DFT results

Within hybrid DFT (HSE06), NbIrCo (space group P6_3/mmc) ([11-20] axis strained uniaxially by +3.6%) is found to have a cell volume per atom of 13.8 Å^3/atom.

CdHfN2 (space group R-3m) was studied in r²SCAN+SOC, where its cell volume per atom equals 12.7 Å^3/atom.

Ga3AlAs4 (space group Pm) was studied in DFT (LDA), where its cell volume per atom equals 22.2 Å^3/atom.

TaW2Ti (space group Imm2) was studied in HSEsol, where its cell volume per atom equals 16.1 Å^3/atom.

Within LDA+U, W2CrSe4Te2 (space group P3m1) (remark: not the ground state; doubtful) is found to have a cell volume per atom of 21.3 Å^3/atom.

Within PET-OMAD-S (machine-learned potential), BaTl2Te4 (space group Cccm) is found to have a cell volume per atom of 37.1 Å^3/atom.

Within DFT (r2SCAN), Au2ZnGe (space group Fm-3m) is found to have a cell volume per atom of 17.1 Å^3/atom.

Sc2S2Te (space group Immm) (under biaxial strain of +3% in the (100) plane) was studied in PET-OMAD-S (machine-learned potential), where its cell volume per atom equals 25.2 Å^3/atom.

PdAu4Sn (space group C2/m) (under biaxial strain of +0.75% in the (010) plane) was studied in DFT (r2SCAN), where its cell volume per atom equals 17.9 Å^3/atom.

MgBeSbH (space group P3m1) was studied in hybrid DFT (HSE06), where its cell volume per atom equals 15.4 Å^3/atom.

Hf3In3Al2 (space group P-62m) was studied in DFT (PBEsol), where its cell volume per atom equals 20.1 Å^3/atom.

Within DFT (r2SCAN), KLi2P (space group R3m) is found to have a cell volume per atom of 23.5 Å^3/atom.